rVV10 gives tetragonal CHN [I4mm] (remark: doubtful) a hole effective mass m_h* harmonically averaged over directions of 2.664 mₑ. rev-vdW-DF2 gives trigonal Bi2Te3 [P-3m1] ((0001) in-plane biaxial strain of +2%) a hole effective mass m_h* harmonically averaged over directions of 0.191 mₑ, a strain energy of 4.602 meV per atom and a mean in-plane normal stress in the tension-positive convention of 1.137 GPa. Experiment gives unstrained Bi2Te3 (R-3m) a hole mass of 0.2 m_e (300 K). EV93 predicts that monoclinic NaIn2Br3 [C2/m] (C2 chemical order, 50% hetero-pairs) (remark: doubtful) has a hole effective mass m_h* harmonically averaged over directions of 0.730 mₑ. GGA-PBEsol gives CsLaSn2O6 [P4/mmm] (-1.5% uniaxial strain along [001], other dimensions held) (remark: doubtful) a hole effective mass m_h* harmonically averaged over directions of 1.956 mₑ. r²SCAN gives Ag2CdSiS2Se2 [C2] (+1.6% uniaxial strain along [010]) a hole effective mass m_h* harmonically averaged over directions of 1.043 mₑ, a strain energy of 0.537 meV per atom and a uniaxial tensile stress (negative in compression) of 0.479 GPa. GGA-PBEsol gives monoclinic La6SbPO6 [Cm] a hole effective mass m_h* harmonically averaged over directions of 0.358 mₑ. GLLB-SC predicts that tetragonal LiZnCdGaSe4 [I-4] ((110) in-plane biaxial strain of +2.25%, no out-of-plane cell relaxation) has a hole effective mass m_h* harmonically averaged over directions of 0.401 mₑ. GGA-PBEsol predicts that Cd5SnS5Se [Cm] (remark: doubtful) has a hole effective mass m_h* harmonically averaged over directions of 1.482 mₑ.